Computed values

PBE gives Na<sub>2</sub>RbS<sub>3</sub> (Amm2) a crystallographic density D<sub>x</sub> of 2.276 g/cm3, a mean nearest-neighbor separation of 2.581 Å, a cell length a of 5.778 Å, a lattice constant b of 13.95 Å, a unit-cell parameter c of 8.242 Å and a ⟨d⟩ from the Rb site to its 6 NNs of 3.249 Å.
PBE gives RuLaBa2O6 (P-1) (at 5 GPa) a crystallographic density D<sub>x</sub> of 6.565 g/cm3, a mean nearest-neighbor separation of 2.154 Å and a shortest distance between ruthenium and a neighbouring atom of 1.961 Å.
PBEsol predicts that Lu<sub>2</sub>LaAlO<sub>6</sub> (I4/m) has a crystallographic density D<sub>x</sub> of 7.892 g/cm3, a mean nearest-neighbor separation of 2.005 Å, a cell length a of 5.707 Å, a unit-cell parameter c of 7.906 Å and a ⟨d⟩ from the La site to its 6 NNs of 2.300 Å.
PBEsol predicts that ordered Cd<sub>0.5</sub>Mg<sub>0.5</sub>S<sub>0.5</sub>Se<sub>0.5</sub> (P3m1) has a crystallographic density D<sub>x</sub> of 4.045 g/cm3, a mean nearest-neighbor separation of 2.498 Å, a cell length a of 4.174 Å, a unit-cell parameter c of 6.740 Å and a ⟨d⟩ from the Mg site to its 4 NNs of 2.528 Å.